Crystal & Space group & Case & Method & Lowest optical phonon at the zone centre (negative if imaginary) [cm⁻¹] & Mean electronic relative permittivity & Long-wavelength refractive index (mean over directions) \\
\hline
GaAlB2N4 & Amm2 & +2% uniaxial strain along [100] & PBEsol & 198.6 & 5.171 & 2.274 \\